According to r2SCAN+rVV10, the reaction O-H* + Si2Cl6 → O-Si(SiCl3)Cl2* + HCl (first ligand exchange; SiCl3 = trichlorosilyl) on α-quartz SiO2(10-10) with 7.6 vicinal silanols per nm² (1.31 nm² supercell) has an E_HOMO − E_vac of the slab before the reaction step of -8.50 eV, an E_LUMO − E_vac of the slab before reaction of -2.06 eV, an ε_HOMO of the product slab relative to the vacuum level after removal of any volatile product of -7.93 eV and an E_LUMO − E_vac of the slab after reaction, with any gaseous byproduct removed of -1.90 eV. At the r2SCAN+rVV10 level, the reaction O-H* + BCl3 → O-BCl2* + HCl (first ligand exchange) on hydroxylated m-HfO2(-111) with 2.3 terminal and 2.3 bridging OH per nm² (1.31 nm² supercell) shows an E_HOMO − E_vac of the slab before the reaction step of -7.02 eV, an E_LUMO − E_vac of the slab before reaction of -2.18 eV, an ε_HOMO of the product slab relative to the vacuum level after removal of any volatile product of -7.27 eV and an E_LUMO − E_vac of the slab after reaction, with any gaseous byproduct removed of -2.46 eV. At the r2SCAN+rVV10 level, the reaction O-H* + O-Sn(NMe2)3* → (O)2Sn(NMe2)2* + HNMe2 (later ligand exchange; following O-H* + Sn(NMe2)4 → O-Sn(NMe2)3* + HNMe2; the grafted Sn is bonded to one O of the surface) on dimerized silicon (100)-(2×1) whose dimers each carry one hydrogen atom and one OH group, the latter always on the same side of the row (1.18 nm² supercell) (remark: its k-points omit Γ, so the gap may be too wide) shows an E_HOMO − E_vac of the slab before the reaction step of -4.22 eV and an E_LUMO − E_vac of the slab before reaction of -2.69 eV.